- a-InGaZnO₄ (cooling rate 270 K/ps), Zn atom (with a share of the trapped electrons; neighbours O at 1.93, 2.02 and 2.24 Å; nearest metal Zn at 2.42 Å; 3.48 Å from the defect) at interstitial H (charge -1; as a hydroxyl; nearest metals In at 2.7 Å, In at 2.8 Å, Ga at 3.2 Å, In at 3.5 Å and Zn at 3.5 Å): HSE06 ΔSCF on r2SCAN geometries (remark: not checked against measurements; a learned potential made the glass; it may ionize in a larger cell; metals trap two of the electrons, and in HSE06 such forms are almost never as stable as charge +1; without the cell's charged background, about 0.2 eV higher per unit of positive charge) Zn 2p binding energy relative to the average for zinc in the defect-free film -0.29 eV